Simulation summary

an Zn atom inserted into amorphous Al2SiO5 (in the +1 charge state, mean over the most stable site of each cell) was studied in r2SCAN meta-GGA (remark: this method missed its lab check; a learned potential made the glass), where its distance between Zn and the closest atom equals 2.01 angstrom.

Within r2SCAN meta-GGA, an extra zinc atom in phosphosilicate glass with a 1:8 P-to-Si ratio (in the +2 charge state, mean over the most stable site of each cell) (remark: this method missed its lab check; the glass is a bond-switching model) is found to have a distance between Zn and the closest atom of 1.90 angstrom.